| Formula | Space group | Theory | Remark | Energy relative to the P-62m phase [meV atom⁻¹] |
|---|---|---|---|---|
| HfRuGe | Pnma | r2SCAN-L | doubtful: it includes the strain energy of another functional's geometry | 48.66 |